First-principles data

crystal  space group  method  result
lithium hydrogen fluoride  R3̄m  r2SCAN  H 1s orbital occupancy per atom 0.3; centroid of the occupied H 1s PDOS (E_VBM = 0) -5.10 eV; F 2p orbital occupancy per atom 5.7; centroid of the occupied F 2p PDOS (E_VBM = 0) -1.30 eV
BaAu₂GeSe₄  I222  r²SCAN+rVV10  Ge 4p orbital occupancy per atom 2.3; Se 4p orbital occupancy per atom 4.7; centroid of the occupied Se 4p PDOS (E_VBM = 0) -3.42 eV